Simulation summary

Crystal & System & Method & Remark & Result \\
\hline
amorphous mixed oxide of indium, gallium and zinc in the atomic proportions 1:1:2 & In atom (neighbours O at 2.02, 2.05, 2.12 and 2.15 Å; nearest metal Zn at 3.14 Å; 3.97 Å from the defect) at an O vacancy holding one H (charge 0; as H on metal; the missing O was bonded to 2 Ga and 1 Zn; nearest metals Ga at 1.9 Å, Zn at 2.5 Å, Ga at 2.7 Å, Zn at 3.1 Å and Zn at 3.2 Å) & HSE06 on r2SCAN geometries & not checked against measurements; a learned potential made the glass; this method's Ga and In couplings were 30 to 70% too small in two measured radicals; the isotropic part lacks core polarization; this form is never the stable one in HSE06 & isotropic hyperfine constant A_iso of ¹¹⁵In 48.3 MHz; principal value of A(¹¹⁵In) with the smallest magnitude 46.5 MHz; principal hyperfine parameter Aii of ¹¹⁵In (second largest in magnitude) 47.0 MHz; ¹¹⁵In hyperfine coupling tensor principal component (largest in magnitude) 51.3 MHz \\
amorphous In-Ga mixed oxide with a molar In-to-Ga ratio of 1:5 & In atom (neighbours O at 2.09, 2.12, 2.18, 2.23 and 2.28 Å; nearest metal Ga at 3.13 Å; 6.49 Å from the defect) at an O vacancy holding one H (charge 0; as H on metal; the missing O was bonded to 3 Ga; nearest metals Ga at 1.7 Å, Ga at 1.8 Å, Ga at 2.2 Å, Ga at 3.4 Å and Ga at 3.5 Å) & r²SCAN & not checked against measurements; a learned potential made the glass; it may ionize in a larger cell; this method's Ga and In couplings were 30 to 70% too small in two measured radicals; the isotropic part lacks core polarization; this form is never the stable one in HSE06 & isotropic hyperfine constant A_iso of ¹¹⁵In 210 MHz; principal value of A(¹¹⁵In) with the smallest magnitude 209 MHz; principal hyperfine parameter Aii of ¹¹⁵In (second largest in magnitude) 209 MHz; ¹¹⁵In hyperfine coupling tensor principal component (largest in magnitude) 212 MHz \\
InGaZnO₄ in a low-density amorphous state at 5.24 g/cm³ & In atom (neighbours O at 2.02, 2.11, 2.11 and 2.19 Å; nearest metal Ga at 3.12 Å; 1.82 Å from the defect) at an O vacancy holding one H (charge 0; as H on metal; the missing O was bonded to 2 In and 1 Zn; nearest metals In at 1.8 Å, In at 1.9 Å, Zn at 2.2 Å, Zn at 2.5 Å and In at 3.5 Å) & r²SCAN & not checked against measurements; a learned potential made the glass; this method's Ga and In couplings were 30 to 70% too small in two measured radicals; the isotropic part lacks core polarization; this form is never the stable one in HSE06 & isotropic hyperfine constant A_iso of ¹¹⁵In 597 MHz; principal value of A(¹¹⁵In) with the smallest magnitude 552 MHz; principal hyperfine parameter Aii of ¹¹⁵In (second largest in magnitude) 558 MHz; ¹¹⁵In hyperfine coupling tensor principal component (largest in magnitude) 681 MHz \\
amorphous In-Zn oxide (In:Zn = 1:2) & In atom (neighbours O at 2.09, 2.09, 2.10, 2.15 and 2.33 Å; nearest metal Zn at 3.11 Å; 4.37 Å from the defect) at an O vacancy (charge +1; the missing O was bonded to 4 In; nearest metals In at 1.9 Å, In at 2.0 Å, In at 2.5 Å, Zn at 2.9 Å and In at 3.0 Å) & LAK on r2SCAN geometries & not checked against measurements; a learned potential made the glass; it may ionize in a larger cell; the isotropic part lacks core polarization; this form is never the stable one in HSE06 & isotropic hyperfine constant A_iso of ¹¹⁵In 25.2 MHz; principal value of A(¹¹⁵In) with the smallest magnitude 24.6 MHz; principal hyperfine parameter Aii of ¹¹⁵In (second largest in magnitude) 24.8 MHz; ¹¹⁵In hyperfine coupling tensor principal component (largest in magnitude) 26.1 MHz \\
amorphous mixed oxide of indium, gallium and zinc in the atomic proportions 2:1:1 & In atom (neighbours O at 2.10, 2.18, 2.18, 2.20, 2.29 and 2.39 Å; nearest metal In at 3.20 Å; 5.14 Å from the defect) at an O vacancy (charge +1; the missing O was bonded to 3 In and 1 Zn; nearest metals In at 1.9 Å, Zn at 2.2 Å, In at 2.3 Å, In at 2.4 Å and Ga at 3.3 Å) & r²SCAN & not checked against measurements; a learned potential made the glass; this method's Ga and In couplings were 30 to 70% too small in two measured radicals; the isotropic part lacks core polarization; this form is never the stable one in HSE06 & isotropic hyperfine constant A_iso of ¹¹⁵In 59.2 MHz; principal value of A(¹¹⁵In) with the smallest magnitude 58.7 MHz; principal hyperfine parameter Aii of ¹¹⁵In (second largest in magnitude) 58.7 MHz; ¹¹⁵In hyperfine coupling tensor principal component (largest in magnitude) 60.4 MHz \\
amorphous mixed oxide of indium, gallium and zinc in the atomic proportions 2:1:2 & In atom (neighbours O at 2.04, 2.13, 2.14, 2.17 and 2.33 Å; nearest metal Ga at 3.22 Å; 5.02 Å from the defect) at an O vacancy (charge +1; the missing O was bonded to 1 In and 2 Ga; nearest metals Ga at 1.7 Å, Ga at 1.9 Å, In at 2.6 Å, Ga at 3.1 Å and Zn at 3.4 Å) & r²SCAN & not checked against measurements; a learned potential made the glass; this method's Ga and In couplings were 30 to 70% too small in two measured radicals; the isotropic part lacks core polarization; this form is never the stable one in HSE06 & isotropic hyperfine constant A_iso of ¹¹⁵In 56.8 MHz; principal value of A(¹¹⁵In) with the smallest magnitude 53.5 MHz; principal hyperfine parameter Aii of ¹¹⁵In (second largest in magnitude) 53.5 MHz; ¹¹⁵In hyperfine coupling tensor principal component (largest in magnitude) 63.5 MHz \\
amorphous In-Ga-Zn oxide (In:Ga:Zn = 2:3:1) & In atom (neighbours O at 2.10, 2.11, 2.15, 2.25, 2.29 and 2.63 Å; nearest metal Ga at 3.12 Å; 4.17 Å from the defect) at an O vacancy (charge +1; the missing O was bonded to 2 In and 1 Ga; nearest metals In at 1.7 Å, Ga at 1.8 Å, In at 2.5 Å, Ga at 2.9 Å and Zn at 3.0 Å) & r²SCAN & not checked against measurements; a learned potential made the glass; this method's Ga and In couplings were 30 to 70% too small in two measured radicals; the isotropic part lacks core polarization; this form is never the stable one in HSE06 & isotropic hyperfine constant A_iso of ¹¹⁵In 82.7 MHz; principal value of A(¹¹⁵In) with the smallest magnitude 78.0 MHz; principal hyperfine parameter Aii of ¹¹⁵In (second largest in magnitude) 79.2 MHz; ¹¹⁵In hyperfine coupling tensor principal component (largest in magnitude) 91.0 MHz \\
amorphous mixed oxide of indium, gallium and zinc in the atomic proportions 3:1:2 & In atom (neighbours O at 2.05, 2.13 and 2.18 Å; nearest metal Zn at 2.91 Å; 1.82 Å from the defect) with the most spin in its sphere at an O vacancy (charge +1; the missing O was bonded to 1 In, 2 Ga and 1 Zn; nearest metals In at 1.8 Å, Ga at 2.1 Å, Zn at 2.1 Å, Ga at 2.2 Å and In at 3.8 Å) & HSE06 on r2SCAN geometries & not checked against measurements; a learned potential made the glass; it may ionize in a larger cell; this method's Ga and In couplings were 30 to 70% too small in two measured radicals; the isotropic part lacks core polarization; this form is never the stable one in HSE06 & isotropic hyperfine constant A_iso of ¹¹⁵In 5913 MHz; principal value of A(¹¹⁵In) with the smallest magnitude 5819 MHz; principal hyperfine parameter Aii of ¹¹⁵In (second largest in magnitude) 5823 MHz; ¹¹⁵In hyperfine coupling tensor principal component (largest in magnitude) 6096 MHz \\
amorphous In-Ga-Zn oxide (In:Ga:Zn = 1:3:2) & In atom (neighbours O at 2.12, 2.12, 2.15, 2.18 and 2.20 Å; nearest metal Ga at 2.97 Å; 3.4 Å from the defect) at an O vacancy holding two H (charge +1; as two H on metals; the missing O was bonded to 1 In, 1 Ga and 2 Zn; nearest metals Ga at 1.7 Å, Zn at 1.9 Å, Zn at 2.3 Å, In at 2.8 Å and Zn at 3.5 Å) & r²SCAN & a learned potential made the glass; this method's Ga and In couplings were 30 to 70% too small in two measured radicals; the isotropic part lacks core polarization; this form is never the stable one in HSE06 & isotropic hyperfine constant A_iso of ¹¹⁵In -6.5 MHz; principal value of A(¹¹⁵In) with the smallest magnitude -1.7 MHz; principal hyperfine parameter Aii of ¹¹⁵In (second largest in magnitude) -8.4 MHz; ¹¹⁵In hyperfine coupling tensor principal component (largest in magnitude) -9.5 MHz \\
amorphous In-Zn oxide (In:Zn = 5:1) & metal with the most spin at an O vacancy (charge +1) & HSE06 on r2SCAN geometries & not checked against measurements; a learned potential made the glass; this method's Ga and In couplings were 30 to 70% too small in two measured radicals; the isotropic part lacks core polarization; such forms are almost never the stable ones; most sites may ionize in a larger cell & isotropic ¹¹⁵In hyperfine coupling (mean over 10 sites where that is In) 3107 MHz; ¹¹⁵In isotropic hyperfine constant A_iso (lowest of the 10 sites at which that atom is In) 1432 MHz; maximum isotropic ¹¹⁵In hyperfine coupling constant among 10 sites where that atom is In 4497 MHz; scatter (1σ) of the isotropic ¹¹⁵In hyperfine coupling (over 10 sites where that is In) 1001 MHz \\
amorphous mixed oxide of indium, gallium and zinc in the atomic proportions 4:1:1 & In atom (neighbours O at 2.05, 2.10, 2.12, 2.14 and 2.18 Å; nearest metal Zn at 2.99 Å; 2.8 Å from the defect) at interstitial H (charge 0; as H on metal; nearest metals Zn at 2.0 Å, In at 2.2 Å, Zn at 2.6 Å, In at 2.8 Å and In at 3.1 Å) & LAK on r2SCAN geometries & a learned potential made the glass; the structure isn't a minimum in HSE06; the isotropic part lacks core polarization; this form is never the stable one in HSE06 & isotropic hyperfine constant A_iso of ¹¹⁵In -58.8 MHz; principal value of A(¹¹⁵In) with the smallest magnitude -56.5 MHz; principal hyperfine parameter Aii of ¹¹⁵In (second largest in magnitude) -59.3 MHz; ¹¹⁵In hyperfine coupling tensor principal component (largest in magnitude) -60.6 MHz \\
amorphous mixed oxide of indium, gallium and zinc in the atomic proportions 3:2:1 & In atom (neighbours O at 2.06, 2.11, 2.12, 2.13, 2.40 and 2.47 Å; nearest metal In at 3.11 Å; 4.9 Å from the defect) at an O vacancy (charge +1; the missing O was bonded to 2 In and 2 Ga; nearest metals Ga at 1.8 Å, Ga at 1.9 Å, In at 2.2 Å, In at 2.4 Å and Ga at 3.5 Å) & LAK on r2SCAN geometries & not checked against measurements; a learned potential made the glass; the isotropic part lacks core polarization; this form is never the stable one in HSE06 & isotropic hyperfine constant A_iso of ¹¹⁵In 102 MHz; principal value of A(¹¹⁵In) with the smallest magnitude 95.0 MHz; principal hyperfine parameter Aii of ¹¹⁵In (second largest in magnitude) 96.0 MHz; ¹¹⁵In hyperfine coupling tensor principal component (largest in magnitude) 113 MHz \\
amorphous mixed oxide of indium, gallium and zinc in the atomic proportions 3:1:1 & In atom (neighbours O at 2.06, 2.08, 2.16, 2.18 and 2.25 Å; nearest metal In at 3.09 Å; 2.36 Å from the defect) at an O vacancy (charge +1; the missing O was bonded to 2 In, 1 Ga and 1 Zn; nearest metals Ga at 1.9 Å, In at 2.4 Å, In at 2.5 Å, Zn at 2.5 Å and In at 3.6 Å) & HSE06 on r2SCAN geometries & not checked against measurements; a learned potential made the glass; it may ionize in a larger cell; this method's Ga and In couplings were 30 to 70% too small in two measured radicals; the isotropic part lacks core polarization; this form is never the stable one in HSE06 & isotropic hyperfine constant A_iso of ¹¹⁵In 328 MHz; principal value of A(¹¹⁵In) with the smallest magnitude 317 MHz; principal hyperfine parameter Aii of ¹¹⁵In (second largest in magnitude) 317 MHz; ¹¹⁵In hyperfine coupling tensor principal component (largest in magnitude) 349 MHz \\
amorphous mixed oxide of indium, gallium and zinc in the atomic proportions 4:2:3 & In atom (neighbours O at 2.05, 2.14, 2.14 and 2.29 Å; nearest metal Ga at 3.18 Å; 1.88 Å from the defect) with the most spin in its sphere at an O vacancy (charge +1; the missing O was bonded to 3 In; nearest metals In at 1.9 Å, In at 2.2 Å, In at 2.3 Å, Ga at 3.0 Å and Zn at 3.1 Å) & LAK on r2SCAN geometries & not checked against measurements; a learned potential made the glass; it may ionize in a larger cell; the isotropic part lacks core polarization; this form is never the stable one in HSE06 & isotropic hyperfine constant A_iso of ¹¹⁵In 2189 MHz; principal value of A(¹¹⁵In) with the smallest magnitude 2115 MHz; principal hyperfine parameter Aii of ¹¹⁵In (second largest in magnitude) 2118 MHz; ¹¹⁵In hyperfine coupling tensor principal component (largest in magnitude) 2335 MHz \\
amorphous In-Ga mixed oxide with a molar In-to-Ga ratio of 1:1 & In atom (neighbours O at 2.10, 2.12, 2.23, 2.23, 2.24, 2.40 and 2.60 Å; nearest metal Ga at 3.00 Å; 4.77 Å from the defect) at an O vacancy (charge +1; the missing O was bonded to 3 In and 1 Ga; nearest metals Ga at 2.1 Å, In at 2.1 Å, In at 2.3 Å, In at 2.5 Å and Ga at 3.3 Å) & LAK on r2SCAN geometries & not checked against measurements; a learned potential made the glass; the isotropic part lacks core polarization; this form is never the stable one in HSE06 & isotropic hyperfine constant A_iso of ¹¹⁵In 104 MHz; principal value of A(¹¹⁵In) with the smallest magnitude 102 MHz; principal hyperfine parameter Aii of ¹¹⁵In (second largest in magnitude) 102 MHz; ¹¹⁵In hyperfine coupling tensor principal component (largest in magnitude) 109 MHz \\
amorphous mixed oxide of indium, gallium and zinc in the atomic proportions 5:1:6 & In atom (neighbours O at 2.05, 2.05 and 2.13 Å; nearest metal Zn at 3.32 Å; 1.98 Å from the defect) with the most spin in its sphere at an O vacancy (charge +1; the missing O was bonded to 2 In and 2 Zn; nearest metals In at 2.0 Å, Zn at 2.1 Å, In at 2.2 Å, Zn at 2.6 Å and Ga at 3.6 Å) & r²SCAN & not checked against measurements; a learned potential made the glass; this method's Ga and In couplings were 30 to 70% too small in two measured radicals; the isotropic part lacks core polarization; this form is never the stable one in HSE06 & isotropic hyperfine constant A_iso of ¹¹⁵In 3944 MHz; principal value of A(¹¹⁵In) with the smallest magnitude 3835 MHz; principal hyperfine parameter Aii of ¹¹⁵In (second largest in magnitude) 3838 MHz; ¹¹⁵In hyperfine coupling tensor principal component (largest in magnitude) 4158 MHz \\
amorphous In-Ga mixed oxide with a molar In-to-Ga ratio of 1:2 & In atom (neighbours O at 2.09, 2.18, 2.20 and 2.42 Å; nearest metal Ga at 3.09 Å; 2.07 Å from the defect) with the most spin in its sphere at an O vacancy (charge +1; the missing O was bonded to 1 In and 2 Ga; nearest metals In at 2.1 Å, Ga at 2.3 Å, Ga at 2.4 Å, In at 3.1 Å and Ga at 3.5 Å) & r²SCAN & not checked against measurements; a learned potential made the glass; this method's Ga and In couplings were 30 to 70% too small in two measured radicals; the isotropic part lacks core polarization; this form is never the stable one in HSE06 & isotropic hyperfine constant A_iso of ¹¹⁵In 6219 MHz; principal value of A(¹¹⁵In) with the smallest magnitude 6133 MHz; principal hyperfine parameter Aii of ¹¹⁵In (second largest in magnitude) 6137 MHz; ¹¹⁵In hyperfine coupling tensor principal component (largest in magnitude) 6386 MHz \\
amorphous mixed oxide of indium, gallium and zinc in the atomic proportions 10:1:1 & In atom (neighbours O at 2.10, 2.11, 2.12, 2.20, 2.30 and 2.39 Å; nearest metal In at 3.15 Å; 5.21 Å from the defect) at an O vacancy (charge +1; the missing O was bonded to 3 In; nearest metals In at 1.7 Å, In at 2.1 Å, In at 2.7 Å, In at 3.0 Å and In at 3.5 Å) & r²SCAN & not checked against measurements; a learned potential made the glass; the structure isn't a minimum in HSE06; this method's Ga and In couplings were 30 to 70% too small in two measured radicals; the isotropic part lacks core polarization; this form is never the stable one in HSE06 & isotropic hyperfine constant A_iso of ¹¹⁵In 65.0 MHz; principal value of A(¹¹⁵In) with the smallest magnitude 62.3 MHz; principal hyperfine parameter Aii of ¹¹⁵In (second largest in magnitude) 63.0 MHz; ¹¹⁵In hyperfine coupling tensor principal component (largest in magnitude) 69.7 MHz \\
amorphous In-Ga mixed oxide with a molar In-to-Ga ratio of 2:1 & In atom (neighbours O at 2.08, 2.11, 2.14, 2.29 and 2.31 Å; nearest metal In at 3.06 Å; 2.13 Å from the defect) at an O vacancy (charge +1; the missing O was bonded to 4 In; nearest metals In at 1.9 Å, In at 2.1 Å, In at 2.3 Å, In at 2.5 Å and Ga at 3.4 Å) & LAK on r2SCAN geometries & not checked against measurements; a learned potential made the glass; it may ionize in a larger cell; the isotropic part lacks core polarization; this form is never the stable one in HSE06 & isotropic hyperfine constant A_iso of ¹¹⁵In 930 MHz; principal value of A(¹¹⁵In) with the smallest magnitude 892 MHz; principal hyperfine parameter Aii of ¹¹⁵In (second largest in magnitude) 894 MHz; ¹¹⁵In hyperfine coupling tensor principal component (largest in magnitude) 1005 MHz \\
amorphous In-Ga mixed oxide with a molar In-to-Ga ratio of 3:1 & In atom (neighbours O at 2.09, 2.11, 2.16, 2.17 and 2.58 Å; nearest metal In at 2.90 Å; 3.7 Å from the defect) at an O vacancy holding one H (charge 0; as H on metal; the missing O was bonded to 2 In and 2 Ga; nearest metals Ga at 2.0 Å, In at 2.3 Å, Ga at 2.4 Å, In at 2.4 Å and Ga at 3.4 Å) & HSE06 on r2SCAN geometries & not checked against measurements; a learned potential made the glass; it may ionize in a larger cell; this method's Ga and In couplings were 30 to 70% too small in two measured radicals; the isotropic part lacks core polarization; this form is never the stable one in HSE06 & isotropic hyperfine constant A_iso of ¹¹⁵In 1378 MHz; principal value of A(¹¹⁵In) with the smallest magnitude 1320 MHz; principal hyperfine parameter Aii of ¹¹⁵In (second largest in magnitude) 1323 MHz; ¹¹⁵In hyperfine coupling tensor principal component (largest in magnitude) 1491 MHz \\
amorphous In-Zn mixed oxide with a molar In-to-Zn ratio of 1:5 & In atom (neighbours O at 2.07, 2.08, 2.10 and 2.26 Å; nearest metal Zn at 2.98 Å; 2.16 Å from the defect) at an O vacancy (charge +1; the missing O was bonded to 3 In; nearest metals In at 1.9 Å, In at 2.2 Å, In at 2.9 Å, Zn at 3.1 Å and Zn at 3.2 Å) & HSE06 on r2SCAN geometries & not checked against measurements; a learned potential made the glass; it may ionize in a larger cell; this method's Ga and In couplings were 30 to 70% too small in two measured radicals; the isotropic part lacks core polarization; this form is never the stable one in HSE06 & isotropic hyperfine constant A_iso of ¹¹⁵In 1116 MHz; principal value of A(¹¹⁵In) with the smallest magnitude 1063 MHz; principal hyperfine parameter Aii of ¹¹⁵In (second largest in magnitude) 1068 MHz; ¹¹⁵In hyperfine coupling tensor principal component (largest in magnitude) 1216 MHz \\
amorphous In-Zn mixed oxide with a molar In-to-Zn ratio of 2:1 & In atom (neighbours O at 2.02, 2.06, 2.07 and 2.09 Å; nearest metal Zn at 3.16 Å; 2.63 Å from the defect) at an O vacancy (charge +1; the missing O was bonded to 2 In and 2 Zn; nearest metals In at 1.8 Å, Zn at 2.3 Å, Zn at 2.6 Å, In at 2.6 Å and Zn at 3.3 Å) & LAK on r2SCAN geometries & not checked against measurements; a learned potential made the glass; it may ionize in a larger cell; the isotropic part lacks core polarization; this form is never the stable one in HSE06 & isotropic hyperfine constant A_iso of ¹¹⁵In -37.0 MHz; principal value of A(¹¹⁵In) with the smallest magnitude -34.5 MHz; principal hyperfine parameter Aii of ¹¹⁵In (second largest in magnitude) -35.9 MHz; ¹¹⁵In hyperfine coupling tensor principal component (largest in magnitude) -40.5 MHz \\
amorphous mixed oxide of indium, gallium and zinc in the atomic proportions 1:2:1 & In atom (neighbours O at 2.07, 2.09, 2.12 and 2.23 Å; nearest metal Ga at 2.87 Å; 1.93 Å from the defect) at an O vacancy (charge +1; the missing O was bonded to 1 In, 2 Ga and 1 Zn; nearest metals Ga at 1.8 Å, In at 1.9 Å, Ga at 2.1 Å, Zn at 2.5 Å and Zn at 3.5 Å) & r²SCAN & not checked against measurements; a learned potential made the glass; this method's Ga and In couplings were 30 to 70% too small in two measured radicals; the isotropic part lacks core polarization; this form is never the stable one in HSE06 & isotropic hyperfine constant A_iso of ¹¹⁵In 1137 MHz; principal value of A(¹¹⁵In) with the smallest magnitude 1057 MHz; principal hyperfine parameter Aii of ¹¹⁵In (second largest in magnitude) 1064 MHz; ¹¹⁵In hyperfine coupling tensor principal component (largest in magnitude) 1289 MHz \\